Computed values

Compound & Space group & Case & Theory & Result \\
\hline
Zn$_{2}$CdS$_{3}$ & #156 & substitutional Cu impurity at the Zn site (site 2 of 4), substitution level 1/12 & PBE & unit cell dimension a 3.946 Å; c 19.54 Å; avg. dopant–NN distance (4 neighbors) 2.345 Å; relative change in volume per atom -0.616 % \\
Al4GaP3As2 & Cm & - & LDA & direction-averaged hole mass m$_{h}$ (harmonic mean) 0.349 mₑ \\
Ge$_{5}$Si$_{2}$C & #156 & neutral antisite C on the Si sublattice (site 1 of 2), 32-atom supercell, referenced to the pure elements & rev-vdW-DF2 & ΔE$_{f}$ 1.80 eV \\
(0 0 1) scheelite-type VLuO$_{4}$ surface & #88 & 8.2 Å thick layer & PBE & IP 7.36 eV \\
ZnScGaO4 & Imma & - & PBE & mean atomic volume 11.5 Å³/atom \\
beta-Ge3N4 & P63/m & (0001) surface, 6.2 Å film & PBEsol & IP 6.03 eV \\
ordered NbAs$_{0.5}$P$_{0.5}$ & #44 & - & PBEsol & lowest optical phonon frequency at Γ (imaginary shown as negative) 160.0 1/cm \\
(11$\bar{2}$0) ordered Cs$_{0.5}$Na$_{0.5}$Cl surface & #166 & 4.4 Å thick layer & PET-MAD-S 1.6 (machine-learned potential) & E$_{surf}$ 0.16 J/m2 \\